First-principles data

compound  space group  case  method  remark  result
m-HfO₂  -  Liᵢ defect, total magnetic moment 0 μB for q = +1 and 1 μB for q = 0  r²SCAN  one charge is never the lowest (negative U); this method missed its lab check  (+/0) level relative to the valence band maximum 4.57 eV; (+/0) level's depth below the conduction band minimum 0.02 eV
4H-SiC  P6₃mc, no. 186  Co_Si defect, at the h site of Si, total magnetic moment 1 μ_B for q = 0 and 2 μ_B for q = -1, metastable configuration for q = -1  HISS  this method missed its lab check  (0/-) level relative to the valence band maximum 1.37 eV; (0/-) level's depth below the conduction band minimum 2.31 eV